Computed values

DFT-r2SCAN predicts that the (001) surface of MoNi2 (space group Cmcm) (6.2 Å film) has a specific surface energy of 2.43 J/m^2.
HISS gives the (1 1 0) face of tetragonal ordered Mg₀.₅Zn₀.₅La (space group P4/mmm) (10.7 Å film) (remark: doubtful: it includes the strain energy of another functional's geometry) a specific surface energy of 0.84 J/m^2.
DFT-HSE06 gives the (1 0 0) face of tetragonal ordered ZnSe₀.₂Te₀.₈ (space group I-4m2) (8.5 Å film) a specific surface energy of 0.27 J/m^2.
MS1 gives the (1 1 0) face of tetragonal BeMgSe₂ (space group I-42d) (6.0 Å film) (remark: doubtful: it includes the strain energy of another functional's geometry) a specific surface energy of 0.50 J/m^2.
DFT-HSE06 gives the (0 0 1) face of monoclinic Ag₂Ca₄Sr (space group P2₁/m) (8.2 Å film) (remark: doubtful: it includes the strain energy of another functional's geometry) a specific surface energy of 0.49 J/m^2.
DFT-PBEsol gives the (11-20) face of hexagonal ordered Hf₀.₅Zr₀.₅Sb₀.₅As₀.₅ (space group P-6m2) (9.7 Å film) a specific surface energy of 1.62 J/m^2.
DFT-HSE06 gives the (1 1 0) face of tetragonal ordered Zr₀.₈Ti₀.₂N (space group I4/m) (5.0 Å film) (remark: doubtful: it includes the strain energy of another functional's geometry) a specific surface energy of 2.29 J/m^2.
DFT-PBEsol predicts that the (110) surface of MgPd2Cu (space group Fm-3m) (8.6 Å film) has a specific surface energy of 1.48 J/m^2.
DFT-r2SCAN gives the (10-11) surface of WPd4 (space group R-3m) (7.1 Å film) a specific surface energy of 2.01 J/m^2.
MACE-MPA-0 (machine-learned potential) gives the (0001) face of rhombohedral Pd₆La₂P (space group R-3m) (5.7 Å film) a specific surface energy of 0.99 J/m^2.
DFT-HSE06 gives the (11-20) face of rhombohedral CuNi₃ (space group R-3m) (6.2 Å film) (remark: doubtful: it includes the strain energy of another functional's geometry) a specific surface energy of 1.72 J/m^2.
DFT-r2SCAN predicts that the (1 0 1) face of tetragonal CuMo (space group P4/mmm) (8.7 Å film) has a specific surface energy of 2.25 J/m^2.
DFT-HSE06 predicts that the (110) surface of Fe5Pt2Pd2Ni (space group P4mm) (7.5 Å film) (remark: doubtful: it includes the strain energy of another functional's geometry) has a specific surface energy of 1.80 J/m^2.
DFT (LDA) gives the (1 1 0) face of tetragonal Au₅Hf₃ (space group P4/mmm) (12.4 Å film) (remark: doubtful: it includes the strain energy of another functional's geometry) a specific surface energy of 1.91 J/m^2.
PBEsol+D3(BJ) gives the (110) surface of Ga4SiO8 (space group C2/m) (8.5 Å film) (remark: doubtful: it includes the strain energy of another functional's geometry) a specific surface energy of 1.59 J/m^2.
PET-OMat-S (machine-learned potential) predicts that the (110) surface of CaHfNi2 (space group P4/mmm) (9.1 Å film) has a specific surface energy of 0.98 J/m^2.
DFT-r2SCAN predicts that the (10-10) face of trigonal SnInPt₄Ba₂ (space group P-3m1) (8.0 Å film) has a specific surface energy of 1.14 J/m^2.
PET-MAD-S 1.6 (machine-learned potential) gives the (11-20) face of rhombohedral ordered Ga₀.₅Al₀.₅Bi (space group R3m) (9.0 Å film) a specific surface energy of 0.46 J/m^2.
vdW-DF3-opt1 gives the (1 1 0) face of antifluorite Li₂O (11.3 Å film) (remark: doubtful: it includes the strain energy of another functional's geometry) a specific surface energy of 1.15 J/m^2.
DFT-HSE06 gives the (10-10) surface of Ti6In2O (space group P-3m1) (10.2 Å film) (remark: doubtful: it includes the strain energy of another functional's geometry) a specific surface energy of 1.78 J/m^2.
r²SCAN+rVV10 predicts that the (1 0 0) face of tetragonal GaPd₂LaGe (space group P4/nmm) (6.5 Å film) has a specific surface energy of 1.44 J/m^2.
DFT (LDA) predicts that the (1 1 1) face of vacancy-ordered double perovskite SnCs₂Br₆ (18.7 Å film) (remark: doubtful: it includes the strain energy of another functional's geometry) has a specific surface energy of 0.11 J/m^2.
DFT-PBEsol gives the (1 0 0) face of tetragonal ZnNiBaAs₂ (space group I-4m2) (6.1 Å film) a specific surface energy of 0.86 J/m^2.
PET-MAD-S 1.6 (machine-learned potential) gives the (10-10) face of hexagonal Ni₃Mg₂P (space group P6₃/mmc) (8.5 Å film) a specific surface energy of 1.65 J/m^2.
DFT-r2SCAN gives the (1 0 0) face of monoclinic ordered Mg₀.₄Cd₀.₆Te (space group C2) (10.2 Å film) a specific surface energy of 0.57 J/m^2.
MS-B86bl predicts that the (0 0 1) face of orthorhombic MoZrSi (space group Pnma) (8.2 Å film) (remark: doubtful: it includes the strain energy of another functional's geometry) has a specific surface energy of 2.48 J/m^2.
DFT-PBEsol predicts that the (0 0 1) face of NaCl-type DySe (11.5 Å film) has a specific surface energy of 0.62 J/m^2.
MACE-MPA-0 (machine-learned potential) predicts that the (11-20) surface of SnGeSeTe (space group R3m) (8.4 Å film) has a specific surface energy of 0.22 J/m^2.
DFT-HSE06 gives the (1 1 0) face of tetragonal Al₄Ni₅Sc (space group P4/mmm) (6.1 Å film) (remark: doubtful: it includes the strain energy of another functional's geometry) a specific surface energy of 1.59 J/m^2.
DFT-r2SCAN gives the (1 1 0) face of tetragonal Pt₅MoV₄ (space group P4/mmm) (3.8 Å film) a specific surface energy of 2.59 J/m^2.
DFT-PBEsol gives the (1 1 0) face of cubic PdFr₂H₆ (space group Fm-3m) (12.8 Å film) a specific surface energy of 0.16 J/m^2.
PET-OMat-S (machine-learned potential) predicts that the (100) surface of RuCo4Ni2 (space group I4mm) (3.8 Å film) has a specific surface energy of 2.46 J/m^2.